First-principles data

SrSiNb2O8 (C2/m) | DFT (r2SCAN) (remark: without LO-TO splitting) | top zone-centre optical mode 952 cm⁻¹
intermetallic Pd7Zn (Fm-3m, cubic), cell parameters taken from Au7Zn | hybrid DFT (HSE06) | near-Fermi-level density of states (DOS, window half-width ≈ 0.2 eV) 1.262 states/eV per atom